Q: What does OFR2 give for Ag substituting for Rh in ScRh2Pt (P4/mmm) (25% Ag)?
A: The near-Fermi-level density of states (DOS, window half-width ≈ 0.4 eV) is 0.792 states/eV per atom.

Q: What does r2SCAN+rVV10 give for a 2D slab of monoclinic CaPb2Br6 (C2/m, No. 12) (2L)?
A: The calculated Eg^dir is 3.669 eV.

Q: What does r²SCAN give for Ag at the Ir position (Ag_Ir) (site 2 of 3) in orthorhombic La2Ir5B4 (Fmmm, No. 69) (1/15 substitution)?
A: The substitution energy E_sub is 2.95 eV.

Task: estimate the GW (G₀W₀@PBEsol) result for the monoclinic ordered In0.5Ga0.5S(0 1 0) surface (P2_1/m, No. 11) (slab thickness = 9.2 Å).
Answer: calculated energy gap 2.63 eV

Task: estimate the r²SCAN result for the monoclinic La3Ru2Cu4(0 1 0) surface (C2/m, No. 12) (slab thickness = 4.2 Å).
Answer: near-Fermi-level density of states (DOS, window half-width ≈ 0.2 eV) 0.668 states/eV per atom

Q: What does r2SCAN+rVV10 give for Cl substituting for P in SrScP (P4/nmm) (1 in 8)?
A: The near-Fermi-level density of states (DOS, window half-width ≈ 0.4 eV) is 0.758 states/eV per atom.

Task: estimate the r²SCAN result for the tetragonal Pd4SiP(1 1 0) surface (I4_1/amd, No. 141) (slab thickness = 8.0 Å).
Answer: ⟨dNN⟩ 2.411 Å, vertical distance between the film's topmost and bottommost nuclei 6.103 Å and smallest interatomic separation 2.352 Å

Task: estimate the PBEsol result for Hf at the Mo position (Hf_Mo) in hexagonal molybdenum ditelluride (1/8 substitution) (remark: doubtful: it includes the strain energy of another functional's geometry).
Answer: substitution energy E_sub -0.94 eV

Task: estimate the HSE06 result for a 2D slab of monoclinic ordered MoS0.5Te1.5 (C2/m, No. 12) (4L).
Answer: calculated Eg^dir 1.397 eV

Task: estimate the PBEsol result for Cd at the Mg position (Cd_Mg) (site 2 of 5) in hexagonal Mg15Mn (P-6m2, No. 187) (1/30 substitution).
Answer: near-Fermi-level density of states (DOS, window half-width ≈ 0.4 eV) 0.472 states/eV per atom, spin polarization P close to the Fermi level -19.03 %, net spin magnetization integrated over the cell 7.302 μB and highest spin moment of any atom 3.861 μB

Q: What does r2SCAN+rVV10 give for I at the Se position (I_Se) (site 6 of 8) in monoclinic HfZrTa2Se8 (Cm, No. 8) (1/16 substitution)?
A: The near-Fermi-level density of states (DOS, window half-width ≈ 0.4 eV) is 0.358 states/eV per atom.

Task: estimate the MACE-MPA-0 (machine-learned potential) result for a neutral interstitial Ar atom (Ar_i) in hexagonal Y10Ga3Bi3 (P-62m, No. 189) (pure-element reservoirs, 32-atom supercell).
Answer: defect formation energy -0.41 eV

Task: estimate the PBEsol result for tetragonal Ag7Al (P4/mmm, No. 123) (remark: doubtful).
Answer: near-Fermi-level density of states (DOS, window half-width ≈ 0.4 eV) 0.293 states/eV per atom

Q: What does r²SCAN give for hexagonal WRuB4 (P-6m2, No. 187)?
A: The near-Fermi-level density of states (DOS, window half-width ≈ 0.4 eV) is 0.294 states/eV per atom.

Q: What does PBEsol give for tetragonal BaGaSbF (P4/nmm, No. 129)?
A: The near-Fermi-level density of states (DOS, window half-width ≈ 0.2 eV) is 0.187 states/eV per atom.

Q: What does PBEsol give for tetragonal Mg7Sn (I4/mmm, No. 139)?
A: The near-Fermi-level density of states (DOS, window half-width ≈ 0.4 eV) is 0.393 states/eV per atom.

Q: What does BEEF-vdW give for the monoclinic ordered PbSe0.5Te0.5(0 1 0) surface (C2/m, No. 12) (slab thickness = 4.4 Å) (remark: doubtful: it includes the strain energy of another functional's geometry)?
A: The surface energy is 0.23 J/m^2.

Q: What does AM05 give for Fe at the Mg position (Fe_Mg) (4-fold site) in majindeite (Mg2Mo3O8) (1/4 substitution) (remark: doubtful: this method may have relaxed the cell to another structure than the given one)?
A: The highest spin moment of any atom is 3.567 μB.

Q: What does PET-OMAD-S (machine-learned potential) give for trigonal BaSrZn2Sn2 (P-3m1, No. 164)?
A: The C44 is 27.41 GPa, the Poisson's ratio νH in the Hill approximation is 0.208, the polycrystalline P-wave velocity is 3.624 km/s, the transverse sound velocity vt of the polycrystalline aggregate is 2.201 km/s and the elastic-constant Debye temperature TD is 236.6 K.

Q: What does MACE-MPA-0 (machine-learned potential) give for tetragonal Ge3Si2C (I-4m2, No. 119)?
A: The mean atomic volume is 17.8 Å3/atom.

Task: estimate the r²SCAN result for Pb at the Si position (Pb_Si) in stannite-type Cu2ZnSiTe4 (1/5 substitution).
Answer: substitution energy E_sub 0.11 eV

Q: What does MACE-MPA-0+D3(BJ) (machine-learned potential) give for monoclinic Ca4AlGa3As4O4 (Cm, No. 8)?
A: The shear modulus (VRH average) is 36.18 GPa, the Young's modulus (Voigt–Reuss–Hill average) is 92.61 GPa, the highest zone-center phonon frequency of the computed cell is 689.5 cm⁻¹, the energy relative to the composition-weighted average of CaAlAsO and CaGaAsO in their P63mc forms is 2.933 meV atom⁻¹, the Poisson's ratio νH in the Hill approximation is 0.280 and the polycrystalline P-wave velocity is 5.269 km/s.

Q: What does HSE06 give for Ca at the Ti position (Ca_Ti) in 1T-titanium(IV) sulfide (1/9 substitution)?
A: The calculated largest gap near EF is 0.832 eV and the calculated ε(lowest unoccupied) − ε(highest occupied) is 0.000 eV.
Measurements on undoped TiS2 (1T, P-3m1) find a band gap of 0.17 eV.

Task: estimate the HSEsol result for tetragonal V2Ru3 (I4/mmm, No. 139).
Answer: near-Fermi-level density of states (DOS, window half-width ≈ 0.4 eV) 0.515 states/eV per atom